Task: estimate the r2SCAN result for a (110)-oriented surface of Sr21In8Pb7 (Fm-3m, No. 225) (outermost layer Sr, subsurface 2 Pb, 2 Sr and 4 Sr).
Answer: half the trace of the surface stress tensor (tensile positive) 0.3 N/m

Task: estimate the r²SCAN+rVV10 with HSE06 band edges result for a Cl substitutional on O in ZnAs2O4 (P2_1/c, No. 14) (Wyckoff position 4e (0.01, 0.23, 0.81), at the chemical potential limit most favorable to the defect).
Answer: defect formation energy at mid-gap 1.29 eV

Q: What does HSE06 give for a (010)-oriented surface of ZnVO3 (P-1, No. 2) (outermost layer O, subsurface VO, from the bulk band edges)?
A: The electron affinity (EA) is 4.03 eV.

Q: What does r²SCAN with HSE06 band edges give for a P monovacancy in ZnIn2SnP4 (I-42m, No. 121) (in the growth regime where the defect forms most readily)?
A: The defect formation energy at mid-gap is 1.78 eV.